## NH2/NH-terminated a-Si3N4 (4.3 NH2 nm⁻², 4.3 NH nm⁻²), etch step (*N)2Si(OH)2 + H2O(g) + H2O(g) → (*N)Si(OH)3 + *NH + H2O(g) (H2O breaking the Si-N back bond, with a second H2O as the proton's relay; once the site has reacted with 1 H2O), central Si with r(Si–O) = 1.63, 1.66 Å and r(Si–N) = 1.75, 1.79 Å before reaction, scissile bond 1.75 Å, A_cell = 1.16 nm²
transition-state theory on HSE06-D3(BJ)//r²SCAN+rVV10 results
remark: r2SCAN+rVV10 missed its lab check on barriers; its edge-sharing tetrahedra may be unusually reactive; one patch of a glass that a learned potential made; one site of one small amorphous model; the surface is metastable, as it has a lower form
log10 of the forward rate constant (s⁻¹) at 25 °C, starting from the adsorbed reactant: -21.2
log10 of the forward rate constant (s⁻¹) at 250 °C, starting from the adsorbed reactant: -7.2
log10 of the forward rate constant (s⁻¹) at 600 °C, starting from the adsorbed reactant: 0.2

## SiO2(101) (α-cristobalite, 4.9 single silanols/nm²), reaction O-GaEt2* + N2O → O-GaEt(OEt)* + N2 (oxidant's insertion; following O-H* + GaEt3 → O-GaEt2* + C2H6; the grafted Ga is bonded to one O and one OH of the surface), slab area 1.63 nm² per cell
transition-state theory on rev-vdW-DF2//r²SCAN+rVV10 results
remark: not checked against measurements
log_10 k(300 °C) for barrier crossing by the adsorbed reactant (k in s⁻¹): -1.4
log_10 k(400 °C) for barrier crossing by the adsorbed reactant (k in s⁻¹): 0.8

## (2×1) dimer reconstruction of silicon (100) bearing one chemisorbed hydrogen atom on each dimer atom, reaction Si-H* + WCl5 → Si-WCl4* + HCl (ligand exchange on a hydrogen-ended surface), slab area 1.18 nm² per cell
transition-state theory on HSE06-D3(BJ)//r²SCAN+rVV10 results
remark: not checked against measurements
log_10 k(400 °C) for barrier crossing by the adsorbed reactant (k in s⁻¹): 6.0